DFT results

With HSE06, we obtain for CaLa2Te4 in I-42d a theoretical direct band gap of 1.85 eV. With HSE06, we obtain for AlY$_{2}$TeSeBr$_{3}$Cl$_{2}$ in Pcc2 a theoretical direct band gap of 3.29 eV. With HSE06, we obtain for GaZnAsS in R3m a theoretical direct band gap of 1.93 eV and a theoretical E$_{gap}$ with SO coupling of 1.81 eV. With HSE06, we obtain for CaMg2Sb2 in P-3m1 a theoretical direct band gap of 2.06 eV. Calculations on Sc$_{2}$S$_{3}$ in Fddd with HSE06 yield a theoretical direct band gap of 2.04 eV, a mass per unit volume of 2.90 g cm⁻³ and a decomposition energy ΔE$_{d}$ (compound minus competing phases) of -142 meV atom⁻¹. Experiment gives it a band gap of 2.78 eV and a density of 2.897 g/cm³ (directly measured density). With HSE06, we obtain for MoNOF$_{7}$ in Cm a theoretical direct band gap of 3.28 eV. With HSE06, we obtain for V$_{3}$GaO$_{9}$ in C2/c a theoretical direct band gap of 3.99 eV. With r2SCAN+U, we obtain for Cu5V2O8 in P-1 a theoretical direct band gap of 0.41 eV. With HSE06, we obtain for Mn2GeTe4 in Pnma a theoretical direct band gap of 0.39 eV. With HSE06, we obtain for NiPtS2Br2 in P-3m1 a theoretical direct band gap of 1.90 eV. With HSE06, we obtain for ZnMgTeSe in R3m a theoretical direct band gap of 2.54 eV. With HSE06, we obtain for ThRb$_{2}$Se$_{3}$ in C2/m a theoretical direct band gap of 3.49 eV and a theoretical E$_{gap}$ with SO coupling of 3.37 eV.